Simulation summary

* MoRh3Zn2 (P4/mmm), (110) surface, 8.0 Å film: PBEsol work function 4.84 eV
* (110)-oriented La6CN2 surface (P-1, No. 2), t_film = 12.4 Å: r2SCAN (remark: doubtful: the cells may differ in a second way, such as a distortion that only some of them made, so their differences needn't come from the stated change) work function 2.57 eV
* Ta4FeCo (I422), (100) surface, 12.1 Å film: PBEsol work function 3.75 eV
* MgTaRuIr (F-43m), (110) surface, 15.4 Å film: HSE06 work function 4.28 eV
* (110)-oriented Hf4CN surface (I41md, No. 109), t_film = 8.0 Å: r2SCAN work function 3.46 eV
* (100)-oriented BaPt2GeBi surface (P21/m, No. 11), t_film = 19.1 Å: r2SCAN+SOC work function 3.58 eV
* (110)-oriented RhCu4Al5 surface (P4/m, No. 83), t_film = 13.9 Å: r2SCAN work function 4.25 eV
* (100)-oriented Ti2BN surface (Cmcm, No. 63), t_film = 7.8 Å: LDA work function 3.81 eV
* Ba3Pd3Cu, (001)-oriented film, ~15 Å thick, indexed on the ordered crystal's axes, outermost Pd replaced by Rh: HSE06 work function 2.56 eV
* MgZrZn2, (110) film, about 9 Å thick: HISS work function 3.89 eV
* (010)-oriented MoSi3C4 surface (Cm, No. 8), t_film = 7.7 Å: r2SCAN work function 4.60 eV
* (110)-oriented Ir4Rh4Ni surface (I4/mmm, No. 139), t_film = 11.3 Å: r2SCAN work function 5.25 eV
* CaIrSn, (100)-oriented film, thickness t ≈ 11 Å (ordered-cell indices): r2SCAN work function 3.41 eV
* (101)-oriented Mo4BSi surface (P4/mcc, No. 124), t_film = 7.4 Å: LDA work function 4.73 eV
* BaCaSn, (001) film, about 10 Å thick, with Pd for the outermost Ba: PBEsol work function 3.41 eV
* (11-20)-oriented BaYPt2P2 surface (P-3m1, No. 164), t_film = 8.2 Å: r2SCAN work function 3.64 eV
* Ir2O2F3 (C2/c), (001) surface, 8.1 Å film: PBEsol work function 6.20 eV
* (100)-oriented La5AuSn2 surface (Pbam, No. 55), t_film = 12.1 Å: HSE06 work function 2.37 eV
* (100)-oriented Ni2AgSn surface (Ama2, No. 40), t_film = 8.8 Å: PBEsol work function 4.73 eV
* (001)-oriented ε1-copper germanide surface, t_film = 9.0 Å: r2SCAN+SOC work function 4.62 eV; vs experimental value: Cu3Ge (ε1, orthorhombic, Pmmn): work function 4.47 eV (film, epitaxial on c-plane sapphire, average, calibrated against HOPG, KPFM)
* ordered Hf0.25Zr0.25Ti0.5Se2, S_{Se} (next to 2 Ti and 1 Zr) in a sheet, 1-in-32 replacement: PBEsol work function 5.34 eV
* (11-20)-oriented Hf4GaAsN2 surface (P-6m2, No. 187), t_film = 4.9 Å: HSE06 work function 3.60 eV
* (10-10)-oriented Ca2LaGa6 surface (P6/mmm, No. 191), t_film = 12.7 Å: HSEsol work function 4.26 eV
* Y2GeAs, (010)-oriented film, ~11 Å thick, indexed on the ordered crystal's axes, outermost Y replaced by Sc: HSE06 work function 4.42 eV